Computed values

CH2C(OH)CHCO adsorbed on Rh(111) was studied in detailed balance with unit sticking on optB88-vdW//rev-vdW-DF2 (remark: the same calculation in rev-vdW-DF2 missed its lab check on binding energies), where its log10 of the desorption rate constant in s⁻¹ (200 °C) equals -11.2, its log10 of the desorption rate constant in s⁻¹ (300 °C) equals -5.8 and its log10 of the desorption rate constant in s⁻¹ (400 °C) equals -2.1.
Mo(321) with adsorbed cyclo-CH2CH2CH2CHCH was studied in detailed balance with unit sticking on RPBE//rev-vdW-DF2 (remark: the same calculation in rev-vdW-DF2 missed its lab check on binding energies), where its log10 of the desorption rate constant in s⁻¹ (200 °C) equals 8.7, its log10 of the desorption rate constant in s⁻¹ (300 °C) equals 10.2 and its log10 of the desorption rate constant in s⁻¹ (400 °C) equals 11.2.